Calculated properties

Calculations on the reaction H(g) + Cl* → HCl(g) (abstraction by a radical) at a surface Si atom on 3C-SiC(001)-2×1, otherwise covered with H (a neighbouring Si bears H, 1.52 nm² cell) with transition-state theory on ωB97M-V//r2SCAN+rVV10 (remark: r2SCAN+rVV10 missed its lab check on barriers) yield a log10 of the rate of crossing the barrier in s⁻¹ (from the gas at 1 Torr, per free site, 1100 °C) of 3.1, a log10 of the rate of crossing the barrier in s⁻¹ (from the gas at 1 Torr, per free site, 1350 °C) of 3.5 and a log10 of the rate of crossing the barrier in s⁻¹ (from the gas at 1 Torr, per free site, 1600 °C) of 3.8.